Computed values

- RbAlS2 in C2/c: PBEsol+D3 volume per atom 26.9 A^3/atom
- K2BaThS4 in P2/m, Br substituting for S (next to 2 Ba, 3 K and 1 Th), 1 in 16: r2SCAN+D4 (remark: doubtful: the moment doesn't fit the electron count, so bands are partly filled on this k-mesh) cell spin magnetic moment 0.667 μ_B, largest atomic spin magnetic moment 0.057 μ_B
- Ba2SiTe4 in P21/m: hybrid DFT (HSE06) B0 22 GPa
- monoclinic InTeS in P2_1/c, #14, (010) facet, 10.4 Å film: MS-B86bl CBM depth below vacuum 4.36 eV
- tetragonal TiCoNiZn in I-4m2, #119, iridium incorporated on the cobalt sublattice (Ir_Co), 1 in 8: hybrid DFT (HSE06) density of states within about 0.4 eV of the Fermi energy 0.321 states/eV per atom
- AuAgIn in I4mm, (110) surface, 11.2 Å film: OFR2 density of states within about 0.2 eV of the Fermi energy 0.250 states/eV per atom
- orthorhombic InGaBSb3 in Imm2, #44, (100) facet, 6.2 Å film: hybrid DFT (HSE06) calculated energy gap 0.00 eV
- Cr2CoC in Pnma, (010) surface, 9.7 Å film: mBEEF (remark: doubtful) electron work function 3.70 eV
- orthorhombic Ba2CuZn3Sn4 in C222, #21: BEEF-vdW density of states within about 0.4 eV of the Fermi energy 0.333 states/eV per atom
- tetragonal LaCu2InGe in P4/nmm, #129, (100) facet, 6.4 Å film: DFT (r2SCAN) electron work function 3.77 eV
- triclinic Ir4Pt4Cu5Ni in P1, #1: PBEsol+DMFT largest persistent d-electron local moment in the paramagnet 0.227 μ_B, largest instantaneous d-shell moment m_inst 1.049 μ_B, quasiparticle mass enhancement factor m*/mb 1.092
- tetragonal Ta2Pd3 in I4/mmm, #139, (110) facet, 7.9 Å film: DFT (r2SCAN) surface formation energy 2.33 J m⁻²
- monoclinic Ni2Al9 in P2_1/c, #14, mercury incorporated on the aluminum sublattice (Hg_Al) (site 5 of 5), 1 in 36: rev-vdW-DF2 (remark: doubtful: it includes the strain energy of another functional's geometry) energy of substitution 0.75 eV
- monoclinic tritin tetroxide in P2_1/c, #14, tantalum incorporated on the tin sublattice (Ta_Sn) (3-fold site), 1 in 12: r2SCAN+rVV10 energy of substitution 1.00 eV
- monoclinic indium vanadate in C2/m, #12, thallium incorporated on the indium sublattice (Tl_In) (site 1 of 2), 1 in 4: DSH calculated largest energy gap near the Fermi level 5.558 eV, calculated E_gap (HOMO-LUMO) 5.558 eV
- karrooite (magnesium dititanate), gallium incorporated on the magnesium sublattice (Ga_Mg), 16.7% Ga: SOGGA11 (remark: doubtful: the moment doesn't fit the electron count, so bands are partly filled on this k-mesh) cell spin magnetic moment 0.550 μ_B, largest atomic spin magnetic moment 0.067 μ_B
- t-zirconium dioxide, gold incorporated on the zirconium sublattice (Au_Zr), 1 in 16: HSE03 (remark: doubtful) calculated largest energy gap near the Fermi level 1.798 eV; vs experiment: undoped ZrO2 (tetragonal, P42/nmc): band gap 5.8 eV
- orthorhombic RaMnN3 in Cmcm, #63, neutral manganese monovacancy (V_Mn), 30-atom cell, from the pure elements: DFT (PBEsol) E_form 2.90 eV
- tetragonal gadolinium niobate in I4_1/a, #88, (101) facet, 9.4 Å film: DFT (PBEsol) valence band maximum below the vacuum level 5.41 eV
- FeIn2Se4 in I-42m, (101) surface, 15.4 Å film: DFT (PBEsol) electron work function 4.88 eV
- Mg3Ga in Pm-3m, (111) surface, 12.4 Å film: DFT (PBEsol) calculated energy gap 0.00 eV
- tetragonal TiAl3N4 in I4/mmm, #139, (100) facet, 8.2 Å film: DFT (r2SCAN) average nearest-neighbor distance 2.001 Å, distance between the top and bottom atomic planes of the slab 6.298 Å, min. internuclear distance 1.975 Å
- tetragonal FePt4 in I4/m, #87, (100) facet, 12.2 Å film: HSE12s density of states within about 0.2 eV of the Fermi energy 0.516 states/eV per atom, spin polarisation in the vicinity of the Fermi level -43.21 %, largest atomic spin magnetic moment 3.960 μ_B
- double perovskite Bi2MnNiO6 in P2_1/c, #14, antimony incorporated on the bismuth sublattice (Sb_Bi), 1 in 8: hybrid DFT (HSE06) length of lattice vector a 5.338 Å, lattice constant b 5.652 Å, lattice parameter c 9.389 Å, average distance from the impurity site to the 8 nearest atoms 2.499 Å, volume change per atom 1.340 %